Calculated properties

Calculations on the (0 1 0) surface plane of CoFe$_{2}$Ni$_{3}$ (space group Cmmm, #65) (slab thickness = 10.4 Å) with r2SCAN yield a total magnetic moment per atom of 1.62 μB per atom. Calculations on a neutral Mo-on-Nb antisite defect ($\mathrm{Mo_{Nb}}$) in MoNbO$_{4}$ (space group I$\bar{4}$m2, #119) (supercell size: 30 atoms) with PBEsol yield a DOS near E$_{F}$ (about ±0.4 eV) of 0.299 states/eV per atom. With PBEsol, we obtain for the (001) surface of KGa (space group Pnma) (12.7 Å film) an average nearest-neighbor distance of 2.911 Å, a separation of the film's two opposite outermost atomic planes of 10.44 Å and a closest atom–atom distance of 2.416 Å. Calculations on substitutional vanadium on the Si site in CdI2-type S$_{2}$Si (1 of 9 replaced) with HSE06+D3(BJ) yield a theoretical energy separation between the highest filled and lowest empty states of 0.870 eV, a M$_{tot}$ per cell of 1 Bohr magnetons and a maximum site-projected spin moment of 1.090 Bohr magnetons. Calculations on normal spinel Ga$_{2}$MnO$_{4}$ with BEEF-vdW (remark: not the ground state; doubtful) yield an orientationally averaged effective hole mass (harmonic average) of 0.915 m_0. Calculations on a neutral Zn-on-Y antisite defect ($\mathrm{Zn_{Y}}$) in In$_{6}$YZn (space group P4/mmm, #123) (supercell size: 32 atoms) with PBEsol yield a DOS near E$_{F}$ (about ±0.4 eV) of 0.472 states/eV per atom. With PBEsol, we obtain for CuKTe (space group P$\bar{6}$m2, #187) a theoretical direct band gap of 0.698 eV. Calculations on substitutional Hf on the Y site ($\mathrm{Hf_{Y}}$) in PdYZn (space group P31m, #157) (1 of 9 replaced) with r2SCAN+SOC (remark: doubtful: it includes the strain energy of another functional's geometry) yield a substitution energy E$_{sub}$ of 0.83 eV. Calculations on a (100)-cut slab of PtZn$_{3}$ (around 8 Å in thickness) with PBEsol yield an a-axis lattice constant of 3.724 Å, a lattice constant b of 7.930 Å, an average nearest-neighbor distance of 2.591 Å and a vertical distance between the top and bottom atoms of 5.711 Å. Calculations on an ultrathin sheet of S$_{2}$SnZn (space group Cm, #8) (1 layer thick) with rev-vdW-DF2 (remark: doubtful) yield an E$_{vac}$ − E$_{CBM}$ of 4.30 eV. Calculations on a neutral Mn-site vacancy ($\mathrm{V_{Mn}}$) in Br$_{7}$Mn$_{2}$Rb$_{3}$ (space group I4/mmm, #139) (supercell size: 24 atoms) with mTASK (remark: not the ground state) yield a M$_{tot}$ per cell of 13 Bohr magnetons and a maximum site-projected spin moment of 4.493 Bohr magnetons. Calculations on the (11$\bar{2}$0) surface plane of GaO$_{2}$V (space group R$\bar{3}$m, #166) (slab thickness = 4.1 Å) with HSE06 (remark: doubtful: it includes the strain energy of another functional's geometry) yield a surface energy of 0.92 J m⁻².